Computed values

At the DFT-PBEsol level, KCu4S3 in P4/mmm shows an electrical resistivity of a square nanowire 8 nm wide at 300 K of 70.4 μΩ-cm.
According to DFT-HSE06, chalcopyrite-type CuPN2 (temperature: 300) has a κL along the highest-κL direction (BTE, HSE06, 300 K) of 21.28 W/m·K, a mean phonon thermal conductivity κph at 300 K for isotopically pure material (Boltzmann transport, HSE06) of 18.66 W/m·K, a fractional four-phonon scattering rate Γ4/Γ_tot of heat-carrying phonons at 300 K from the HSE06 Boltzmann transport equation (BTE) of 18.6 %, a MFP below which phonons contribute 50% of κ_lat at 300 K (HSE06, BTE) of 496.3 nm, an aa component of the lattice thermal conductivity tensor at 300 K (phonon Boltzmann equation, DFT-HSE06) of 17.26 W/m·K and a b-axis lattice thermal conductivity at 300 K (HSE06, phonon BTE) of 17.26 W/m·K.
At the rev-vdW-DF2 level, Ga2As2Te5 in P-3m1 shows a mass density of 5.81 g/cm^3 and an energy above the convex hull of competing phases of 27 meV atom⁻¹.
According to DFT-HSE06, cubic Ba2AuP in Fm-3m has a net magnetization of 0.00 μB/atom.
At the perturbation theory (r2SCAN+U) level, tetragonal Cu2MgO4 in I41/amd shows an AMSET input high-frequency relative permittivity of 5.7.
At the DFT-r2SCAN level, orthorhombic Bi2HfTiO7 in Imma shows a calculated EP at the smallest direct gap of 0.12 eV.
According to r2SCAN+U, tetragonal BiCu2O4 in I-4 has an enthalpy of formation of -0.95 eV atom⁻¹.
At the DFT-HSE06 level, tetragonal Ag2AlBSe4 in I-4 shows a calculated electronic band gap of 2.38 eV.